Calculated properties

compound & case & method & remark & q$_{Bader}$ of the reacting Si atom at the transition state [e] & q$_{Bader}$ of the reacting O atom at the transition state [e] & q$_{Bader}$ of the reacting S atom at the transition state [e] & q$_{Bader}$ of the reacting H atom at the transition state [e] \\
\hline
methylated a-SiO$_{2}$ slab modeling SiOCH, bearing 2.8 Si-CH$_{3}$ groups and 1.4 OH groups per nm² & reaction OH* + MeSH → SMe* + H2O (MeSH = methanethiol), 1.45 nm² cell & r²SCAN+rVV10 & one patch of a glass that a learned potential made; the slab may have a lower form & 3.27 & -1.33 & -0.59 & 0.54 \\